SrCuZn2Ga in Imm2, #44 by r2SCAN meta-GGA -> energy of formation -0.26 eV/atom
YGaTe2 in R-3m by r²SCAN+rVV10 -> colour CIELAB (L*) 70, colour CIELAB (a*) 1, colour CIELAB (b*) -8, colour CIELAB (C*) 8
Sr2CePaO6 in P21/c by r2SCAN meta-GGA -> mean Bader charge (Sr) 1.61 e, mean Bader charge (Ce) 2.09 e, mean Bader charge (Pa) 2.89 e, mean Bader charge (O) -1.37 e
Y6As5 in C2/m by r²SCAN+rVV10 -> colour CIELAB (L*) 67, colour CIELAB (a*) -3, colour CIELAB (b*) 3, colour CIELAB (C*) 4